We ran r²SCAN on wurtzite AlN containing 16.7 at.% yttrium relative to total cations ((0001) film, biaxial strain ε = +2%, one quasi-random cation arrangement in an Al₄₀Y₈N₄₈ cell) (remark: not checked against measurements) and found that its longitudinal wave velocity along the c axis at constant electric displacement is 9.08 km s⁻¹.
We ran ωB97M-V//ωB97X-D3(BJ) on the gas-phase dissociation AlH2⁺ → AlH⁺ + H (remark: not checked against measurements) and found that its E_diss at 0 K is 3.16 eV.